First-principles data

Hf2Zr2Mn6InGa (space group P-3m1)
functional: r2SCAN
formation energy: -0.24 eV/atom

Co₂Pd₇Te₆ (space group C2, monoclinic)
functional: r2SCAN
ρ: 8.56 g/cc
energy above the lowest-energy combination of other phases: 67 meV/atom
atomisation energy per atom: 3.72 eV/atom
total DOS at the Fermi energy: 0.38 per eV per atom